crystal; case; theory; P vib. freq. (fixed host, min. of 3 modes) [1/cm]; frequency ν of the second stiffest of the three localized P modes with the host held fixed [1/cm]; P vibrational frequency (highest of three modes, frozen lattice) [1/cm]
P incorporated interstitially just under the mixed Si–Ti termination of Ti5Si3(0001); 2.1 P/nm², most stable site at a depth of 2.15–4.3 Å; rev-vdW-DF2; 378; 385; 397